DFT results

cubic YNi4In (F-43m), neutral vacancy on the In sublattice (V_In), 24-atom cell, from the pure elements by HSE06 (remark: doubtful: it includes the strain energy of another functional's geometry) => defect formation enthalpy ΔHf 1.57 eV
trigonal MgRh2Zn3Si2 (P3m1), neutral vacancy on the Zn sublattice (V_Zn) (next to 4 Rh, 3 Si and 4 Zn), 32-atom cell, from the pure elements by PBEsol => defect formation enthalpy ΔHf 1.52 eV
triclinic In4Ga2PAs5 (P1), neutral As self-interstitial (As_i), 36-atom cell, from the pure elements by PET-MAD-S 1.6 (machine-learned potential) => defect formation enthalpy ΔHf 2.20 eV
triclinic HfTaSe2Te2 (P-1), neutral vacancy on the Te sublattice (V_Te) (next to 1 Hf and 2 Ta), 24-atom cell, from the pure elements by PET-MAD-S 1.6 (machine-learned potential) (remark: doubtful: it includes the strain energy of another functional's geometry) => defect formation enthalpy ΔHf 2.21 eV
orthorhombic GaAl5P3Sb3 (Pmm2), neutral P on the Al site (P_Al) (next to 4 P), 24-atom cell, from the pure elements by PBEsol => defect formation enthalpy ΔHf 2.60 eV
Mg2Y3Sc (P4/mmm), neutral Y vacancy (next to 8 Mg and 6 Y), 54-atom cell, from the pure elements by SevenNet-0 (machine-learned potential) => defect formation enthalpy ΔHf 1.16 eV
orthorhombic Mo2IrRh (Pmm2), neutral vacancy on the Mo sublattice (V_Mo) (site 2 of 2), 32-atom cell, from the pure elements by vdW-DF-C09 (remark: doubtful: it includes the strain energy of another functional's geometry) => defect formation enthalpy ΔHf 3.54 eV
tetragonal Ti2RhPtCu2Al2 (P-4m2), neutral vacancy on the Cu sublattice (V_Cu) (site 2 of 2), 32-atom cell, from the pure elements by PBEsol => defect formation enthalpy ΔHf 0.58 eV
trigonal In2NP (P3m1), neutral vacancy on the P sublattice (V_P) (site 1 of 2), 32-atom cell, from the pure elements by SevenNet-l3i5+D3(BJ) (machine-learned potential) => defect formation enthalpy ΔHf 1.01 eV
W5MoN6 (P3m1), neutral N vacancy (site 3 of 6), 48-atom cell, from the pure elements by PBEsol => defect formation enthalpy ΔHf 1.76 eV
Sn3Ge2Si3 (Pmm2), neutral Cu interstitial, 32-atom cell, from the pure elements by AM05 (remark: doubtful: it includes the strain energy of another functional's geometry) => defect formation enthalpy ΔHf 1.48 eV
Ca2Sb2O7 (Fd-3m), neutral Ca-on-Sb antisite, 44-atom cell, from the pure elements by PBEsol => defect formation enthalpy ΔHf 1.94 eV
monoclinic HfWO5 (C2/m), neutral vacancy on the O sublattice (V_O) (next to 2 Hf and 1 W), 28-atom cell, from the pure elements by r²SCAN => defect formation enthalpy ΔHf 5.52 eV
triclinic ZnInGaSe3Te (P1), neutral Se self-interstitial (Se_i), 35-atom cell, from the pure elements by HSE06 (remark: doubtful: it includes the strain energy of another functional's geometry) => defect formation enthalpy ΔHf 1.36 eV
tetragonal Zr2MoRh (P4/mmm), neutral vacancy on the Mo sublattice (V_Mo), 32-atom cell, from the pure elements by PBEsol => defect formation enthalpy ΔHf 1.76 eV
Hg2Zn5Se2Te5 (P1), neutral Te-on-Se antisite (next to 4 Zn), 28-atom cell, from the pure elements by AM05 (remark: doubtful: it includes the strain energy of another functional's geometry) => defect formation enthalpy ΔHf 0.35 eV
Sr2CaI6, neutral vacancy on the I sublattice (V_I) (next to 3 Sr) in a sheet, 45-atom cell, from the pure elements by LDA (remark: doubtful: it includes the strain energy of another functional's geometry) => defect formation enthalpy ΔHf 4.76 eV
YSc4AlN6 (C2/m), neutral Sc vacancy (site 2 of 2), 36-atom cell, from the pure elements by r²SCAN => defect formation enthalpy ΔHf 9.61 eV
cubic ScFe4Ga (F-43m), neutral vacancy on the Sc sublattice (V_Sc), 24-atom cell, from the pure elements by r2SCAN+rVV10 (remark: doubtful: it includes the strain energy of another functional's geometry) => defect formation enthalpy ΔHf 3.51 eV
monoclinic Ti5Te8 (C2/m), neutral vacancy on the Te sublattice (V_Te) (site 1 of 3), 26-atom cell, Te-rich by optB88-vdW (remark: doubtful: it includes the strain energy of another functional's geometry) => defect formation enthalpy ΔHf 2.99 eV
In3GaAl2P6 (Pm), neutral P vacancy (site 6 of 6), 24-atom cell, from the pure elements by r²SCAN => defect formation enthalpy ΔHf 3.90 eV
orthorhombic SrCaGaSi (Amm2), neutral vacancy on the Sr sublattice (V_Sr), 28-atom cell, from the pure elements by PBEsol => defect formation enthalpy ΔHf 2.81 eV
rhombohedral Hf3Co8Cu (R3m), neutral Co on the Hf site (Co_Hf) (next to 12 Co, 3 Cu and 1 Hf), 36-atom cell, from the pure elements by MACE-MPA-0 (machine-learned potential) => defect formation enthalpy ΔHf 2.21 eV
SnGe9 (I-4m2), neutral Ge vacancy (site 1 of 5), 30-atom cell, Ge-rich by r2SCAN-L (remark: doubtful: it includes the strain energy of another functional's geometry) => defect formation enthalpy ΔHf 2.51 eV
trigonal LiYMo3O8 (P3m1), neutral vacancy on the O sublattice (V_O) (next to 1 Li), 26-atom cell, from the pure elements by r²SCAN => defect formation enthalpy ΔHf 5.64 eV
tetragonal TiSiC2 (P-4m2), neutral vacancy on the Si sublattice (V_Si), 32-atom cell, from the pure elements by MS-PBEl (remark: doubtful: it includes the strain energy of another functional's geometry) => defect formation enthalpy ΔHf 7.18 eV
monoclinic In4GaAlAs6 (Pm), neutral Al self-interstitial (Al_i), 24-atom cell, from the pure elements by PET-OMat-S (machine-learned potential) => defect formation enthalpy ΔHf 1.50 eV
hexagonal ordered CaMg0.5Zn1.5 (P6_3/mmc), neutral vacancy on the Mg sublattice (V_Mg), 36-atom cell, from the pure elements by r2SCAN+D3(BJ)-ATM => defect formation enthalpy ΔHf 1.33 eV
trigonal ordered InP0.5Sb0.5 (P3m1), neutral vacancy on the Sb sublattice (V_Sb) (site 2 of 3), 36-atom cell, from the pure elements by r²SCAN (remark: doubtful: it includes the strain energy of another functional's geometry) => defect formation enthalpy ΔHf 2.07 eV
tetragonal CaLaRh2 (P4/mmm), neutral La on the Ca site (La_Ca), 32-atom cell, from the pure elements by r²SCAN => defect formation enthalpy ΔHf -0.53 eV
trigonal MgAuP (P3m1), neutral vacancy on the P sublattice (V_P) (7-fold site), 24-atom cell, from the pure elements by PBEsol+D3(BJ) (remark: doubtful: it includes the strain energy of another functional's geometry) => defect formation enthalpy ΔHf 2.01 eV
tetragonal PtCu6Zn (P4/mmm), neutral vacancy on the Pt sublattice (V_Pt), 32-atom cell, from the pure elements by MS-B86bl (remark: doubtful: it includes the strain energy of another functional's geometry) => defect formation enthalpy ΔHf 2.09 eV